Calculated properties

Within DFT (r2SCAN), stannite-type CuZn2InS4 is found to have a lattice parameter a of 5.455 Å and a unit-cell parameter c of 10.95 Å.

The (101) surface of RhNi2Al3 in P4/mmm (13.8 Å film) was studied in r2SCAN+rVV10, where its surface energy γ equals 2.64 J/m².

Within hybrid DFT (HSE06), a (100)-oriented Sc2Ga3AlN6 surface in No. 12 (thickness t = 13.6 Å) is found to have an E_vac − E_CBM of 2.52 eV.

Within DFT-PBEsol, CuTiGe in I4/mmm is found to have an elastic stiffness coefficient c33 of 289.0 GPa, an elastic stiffness coefficient c44 of 68.63 GPa, a Hill-averaged Poisson ratio of 0.268, a polycrystalline longitudinal sound velocity of 6.007 km s⁻¹, a speed of sound (shear waves, polycrystal) of 3.382 km s⁻¹ and a θD from the mean sound velocity of 462.9 K.